When Al4Sb3P (space group P-43m) (P-42m order) is calculated with DFT (PBEsol), the lattice parameter along the a axis is 5.989 angstrom, the crystal density is 3.898 g/cm^3 and the mean nearest-neighbor separation is 2.518 angstrom.

We ran PET-OMAD-S+D3(BJ) (machine-learned potential) on ScSbSeTe<sub>2</sub> (space group P2<sub>1</sub>/m) (-1.5% biaxial strain in the (001) plane) and found that its cell volume per atom is 27 A^3/atom.

When VGe<sub>3</sub> (space group Pm-3n) is calculated with DFT-LDA, the electronic DOS in a window of about ±0.2 eV centered on the Fermi energy is 0.683 states/eV per atom, the spin polarization near the Fermi level is -34.21 % and the largest local magnetic moment (spin contribution) is 1.268 μB.

We ran DFT (r2SCAN) on ψ-Au<sub>3</sub>In<sub>2</sub> (-1% biaxial strain in the (0001) plane) and found that its cell volume per atom is 21 A^3/atom.